Simulation summary

At the r2SCAN level, AgLuSSe [R3̄m] (+3% biaxial strain in the (11-20) plane) shows a lowest optical phonon at the zone centre (negative if imaginary) of 37.61 cm⁻¹, a mean electronic relative permittivity of 7.568 and a long-wavelength refractive index (mean over directions) of 2.751.
According to SevenNet-l3i5 (machine-learned potential), intermetallic Ti₄CoAg [P4/mmm] has a lowest optical phonon at the zone centre (negative if imaginary) of 80.09 cm⁻¹.
At the HSE06 level, Na2MnSnBr6 [R3] shows a lowest optical phonon at the zone centre (negative if imaginary) of 48.76 cm⁻¹.
According to HSE06+D3(BJ), WMoS3Te [P3m1] has a lowest optical phonon at the zone centre (negative if imaginary) of 40.08 cm⁻¹.
According to PBEsol, rhombohedral GaLaO₃ (+3.6% biaxial strain in the (0001) plane, other dimensions held) has a lowest optical phonon at the zone centre (negative if imaginary) of 41.84 cm⁻¹, a mean electronic relative permittivity of 5.242, a long-wavelength refractive index (mean over directions) of 2.290 and a birefringence (extraordinary less ordinary index) of -0.079.
According to r2SCAN, LiCa₂AlO₄ (lithium calcium aluminum oxide) [I4̄2m] has a lowest optical phonon at the zone centre (negative if imaginary) of -86.19 cm⁻¹, a mean electronic relative permittivity of 2.932, a long-wavelength refractive index (mean over directions) of 1.712 and a birefringence (extraordinary less ordinary index) of 0.029.
At the HSEsol level, intermetallic TaVNbRu [P4mm] shows a lowest optical phonon at the zone centre (negative if imaginary) of 139.0 cm⁻¹.
At the PBEsol level, Mg₂STe [P3m1] (+0.75% biaxial strain in the (0001) plane) shows a lowest optical phonon at the zone centre (negative if imaginary) of 61.36 cm⁻¹.
At the PET-MAD-S 1.6 (machine-learned potential) level, Ca₃Cu₂Zn₂P₄ (calcium copper zinc phosphide) [P3̄m1] (-1.5% uniaxial strain along [0001]) shows a lowest optical phonon at the zone centre (negative if imaginary) of 62.51 cm⁻¹.
According to PET-OMat-S (machine-learned potential), ScAgCuIn [F-43m] has a lowest optical phonon at the zone centre (negative if imaginary) of 99.09 cm⁻¹.
At the PBEsol level, Zn₂HfO₄ (zinc hafnium oxide) [Pbam] shows a lowest optical phonon at the zone centre (negative if imaginary) of 45.82 cm⁻¹, a mean electronic relative permittivity of 4.708, a mean lattice thermal conductivity at 300 K of 7.938 W/(m K), a mean lattice thermal conductivity at 300 K with a single isotope of each element of 8.022 W/(m K) and a long-wavelength refractive index (mean over directions) of 2.170.
According to LDA, intermetallic TiCu₂Al [Fm3̄m] (-0.8% biaxial strain in the (001) plane) has a lowest optical phonon at the zone centre (negative if imaginary) of 147.4 cm⁻¹.
According to HSE06, FeNi₂Ge (iron nickel germanide) [Fm3̄m] has a lowest optical phonon at the zone centre (negative if imaginary) of 154.1 cm⁻¹.
According to PET-OMAD-S (machine-learned potential), MgPb4S5 [Immm] has a lowest optical phonon at the zone centre (negative if imaginary) of -96.74 cm⁻¹.
At the vdW-DF2 level, t-Se (-2.25% biaxial strain in the (10-10) plane, other dimensions held) shows a lowest optical phonon at the zone centre (negative if imaginary) of 101.4 cm⁻¹.
At the WC level, Pd2AuSn2 [P-3m1] shows a lowest optical phonon at the zone centre (negative if imaginary) of 68.42 cm⁻¹.
At the r2SCAN+D3(BJ) level, AlGaTe₃ (aluminum gallium telluride) [Cmc2₁] shows a lowest optical phonon at the zone centre (negative if imaginary) of 35.99 cm⁻¹.
According to PBEsol, Sn3O4 [Pbam] has a lowest optical phonon at the zone centre (negative if imaginary) of 56.24 cm⁻¹, a mean lattice thermal conductivity at 300 K of 4.338 W/(m K) and a mean lattice thermal conductivity at 300 K with a single isotope of each element of 4.388 W/(m K).
According to PBEsol, AgAlO₂ (silver aluminum oxide) [P6₃/mmc] (+1.12% shear strain between [11-20] and [0001]) has a lowest optical phonon at the zone centre (negative if imaginary) of 50.83 cm⁻¹, a mean lattice thermal conductivity at 300 K of 40.48 W/(m K), a lattice thermal conductivity across the c axis at 300 K of 43.71 W/(m K), a lattice thermal conductivity along the c axis at 300 K of 34.02 W/(m K) and a mean lattice thermal conductivity at 300 K with a single isotope of each element of 40.99 W/(m K).
At the BEEF-vdW level, MoPt2 [Immm] (-1.5% uniaxial strain along [100]) shows a lowest optical phonon at the zone centre (negative if imaginary) of 103.6 cm⁻¹.
At the rVV10 level, HfReS₂Te₂ [P3m1] shows a lowest optical phonon at the zone centre (negative if imaginary) of 20.47 cm⁻¹.
At the PET-MAD-S 1.6+D3(BJ) (machine-learned potential) level, AgCuAl₂Se₄ (silver copper aluminum selenide) [I4̄] shows a lowest optical phonon at the zone centre (negative if imaginary) of 40.83 cm⁻¹.
At the EAM (force field) level, intermetallic NiCu₂Al [P4/mmm] shows a lowest optical phonon at the zone centre (negative if imaginary) of 132.1 cm⁻¹.
According to PBEsol, RaSrBr4 [R-3m] (+2% biaxial strain in the (0001) plane) has a lowest optical phonon at the zone centre (negative if imaginary) of 40.16 cm⁻¹, a mean electronic relative permittivity of 3.359, a long-wavelength refractive index (mean over directions) of 1.833 and a birefringence (extraordinary less ordinary index) of -0.006.
According to HSE06, CsMgN3O6 [R3] has a lowest optical phonon at the zone centre (negative if imaginary) of 78.78 cm⁻¹.
At the r2SCAN level, Al₂MgO₄ spinel (+1.2% uniaxial strain along [111]) shows a lowest optical phonon at the zone centre (negative if imaginary) of 260.9 cm⁻¹, a mean electronic relative permittivity of 2.908, a long-wavelength refractive index (mean over directions) of 1.705 and a birefringence (extraordinary less ordinary index) of 0.007. In the lab, unstrained Al2MgO4 (Fd-3m) shows an electronic permittivity of 2.95 (square of refractive index, labelled sodium D line). In the lab, unstrained Al2MgO4 (spinel, Fd-3m) shows a refractive index of 1.719 (at 589 nm, natural mineral).
According to SOGGA, beta-PbO2 [P42/mnm] (+1.5% uniaxial strain along [100]) (remark: doubtful: the cells may differ in a second way, such as a distortion that only some of them made, so their differences needn't come from the stated change) has a lowest optical phonon at the zone centre (negative if imaginary) of 72.43 cm⁻¹.
According to r2SCAN+D3(BJ), Al₂S₄Te [C2/m] has a lowest optical phonon at the zone centre (negative if imaginary) of 51.57 cm⁻¹.
At the HSE06 level, AgPbAlTe₃ (silver lead aluminum telluride) [Cm] shows a lowest optical phonon at the zone centre (negative if imaginary) of 29.05 cm⁻¹.
At the PET-OMAD-S (machine-learned potential) level, intermetallic CuYSn [P6₃mc] shows a lowest optical phonon at the zone centre (negative if imaginary) of 102.0 cm⁻¹.
At the PBEsol level, GePt₂SnZr₂ [R3m] shows a lowest optical phonon at the zone centre (negative if imaginary) of 81.06 cm⁻¹, a mean electronic relative permittivity of 17.27 and a long-wavelength refractive index (mean over directions) of 4.156.
According to r2SCAN, Rb₃AlH₆ (rubidium aluminum hydride) [Fm3̄m] has a lowest optical phonon at the zone centre (negative if imaginary) of -97.80 cm⁻¹, a mean electronic relative permittivity of 2.957, a long-wavelength refractive index (mean over directions) of 1.720 and a birefringence (extraordinary less ordinary index) of 0.000.